Simulation summary

Q: What does HSE06 give for the Al_Hf–Sc_Hf pair in monoclinic hafnium dioxide (charge -1, spin 1/2, about C1 symmetry, nucleus: O with 1 Al at 1.87 Å, 1 Hf at 2.12 Å and 1 Sc at 2.76 Å, with the most spin) (remark: this charge is never the stable one)?
A: The oxygen-17 hyperfine interaction tensor eigenvalue closest to zero is 45.4 MHz, the ¹⁷O A-tensor eigenvalue of intermediate magnitude is 46.2 MHz, the oxygen-17 hyperfine interaction tensor eigenvalue farthest from zero is -248 MHz and the core-polarisation term of the isotropic ¹⁷O HFCC is 84.0 MHz.

Task: estimate the HSE06 result for the N_O–N_O pair in θ-aluminium oxide in No. 12 (charge -1, spin 1/2, on the O site with 3 Al at a mean 1.79 Å and the O site with 3 Al at a mean 1.79 Å, about C2h symmetry, nucleus: O with 3 Al at 1.74 to 1.87 Å, 2.94 Å from the atom with the most spin, mean of 4 alike) (remark: this charge is never the stable one).
Answer: oxygen-17 hyperfine interaction tensor eigenvalue closest to zero 0.56 MHz, ¹⁷O A-tensor eigenvalue of intermediate magnitude 0.88 MHz, oxygen-17 hyperfine interaction tensor eigenvalue farthest from zero 1.05 MHz and core-polarisation term of the isotropic ¹⁷O HFCC -0.05 MHz